When monoclinic RbGaGeBr2Cl4 [C2] is calculated with LDA, the enthalpy of formation is -1.30 eV/atom.
We ran PBEsol+D3 on monoclinic K2CdCl4 [C2/m] (remark: doubtful: it includes the strain energy of another functional's geometry) and found that its enthalpy of formation is -1.72 eV/atom.